| Crystal | Case | Functional | Remark | Result |
|---|---|---|---|---|
| •Ga≡N3 defect near the interface of SiO2 on polar-face Al0.25Ga0.75N | 0.6 Å into the Al0.25Ga0.75N from interface 1, the metal face, (0001), of Al0.25Ga0.75N against SiO2, total charge 0, reaction: among the atoms of Ga-H + HCl, a step that breaks Ga-O, Ga-H and Cl-H and forms Al-Cl and H-H | r²SCAN+rVV10 | one path at one site in one model; a more direct path may be much lower; an end point may not be fully relaxed; may include a change elsewhere in the stack; the climb out of an intermediate well exceeds this barrier; more than one step, with one saddle converged; not checked against measurements | forward activation energy 0.14 eV |
| an O vacancy near the interface of SiO2 on Si(001) (model 3) | 0.1 Å into the amorphous SiO2 from interface 1, total charge 0, reaction: Si-Si + NH3 → Si-NH2 + H-Si | r²SCAN+rVV10 | one path at one site in one model; the bonds that change differ from those named; not checked against measurements | forward activation energy 1.64 eV; activation energy of the reverse reaction 1.99 eV; energy difference between final and initial states, E_f − E_i -0.35 eV |